{"compound": "Sc4Pt3Ag", "space_group": "R-3m", "method": "r2SCAN+SOC", "electronic density of states near the Fermi level (within about 0.4 eV) [states/eV per atom]": 0.595}
{"compound": "Nb5Si2P", "space_group": "Fmmm", "system": "P_Si[0] defect, 32-atom cell", "method": "r2SCAN+D3(BJ)", "electronic density of states near the Fermi level (within about 0.4 eV) [states/eV per atom]": 0.499}
{"compound": "AuAl", "space_group": "Pnma", "system": "Ga_Au defect, 12.5% Ga", "method": "MS0", "remark": "doubtful: the cells may differ in a second way, such as a distortion that only some of them made, so their differences needn't come from the stated change", "electronic density of states near the Fermi level (within about 0.4 eV) [states/eV per atom]": 0.243}
{"compound": "YSb4Te7", "space_group": "P-3m1", "system": "Bi_Sb defect (3-fold site), 1 in 12", "method": "HSE06+D3(BJ)", "electronic density of states near the Fermi level (within about 0.4 eV) [states/eV per atom]": 0.371}
{"compound": "NbS", "space_group": "P3m1", "system": "Si substituting for Nb, 1 in 18", "method": "DFT-r2SCAN", "electronic density of states near the Fermi level (within about 0.4 eV) [states/eV per atom]": 0.576}
{"compound": "Pt7Cu", "space_group": "Fm-3m", "system": "Li substituting for Cu, 1 in 4", "method": "DFT-HSE06", "electronic density of states near the Fermi level (within about 0.4 eV) [states/eV per atom]": 0.838}
{"compound": "La2RuSi", "space_group": "R3m", "system": "neutral B interstitial, 28-atom cell", "method": "r2SCAN+SOC", "remark": "doubtful: the average over energy may be far from the value at the Fermi level itself, and can even change the other way", "electronic density of states near the Fermi level (within about 0.4 eV) [states/eV per atom]": 0.903}
{"compound": "ZrTi5C6", "space_group": "C2/m", "system": "N substituting for C (site 1 of 2), 1 in 18", "method": "HISS", "electronic density of states near the Fermi level (within about 0.4 eV) [states/eV per atom]": 0.092}